Simulation summary

According to r²SCAN shifted to the HSE06 gap, Pt1 Se1 (No. 131) has a calculated absorption onset energy minus bandgap of 0.99 eV and a direct-transition absorption coefficient α(589 nm) of 4.1 per μm.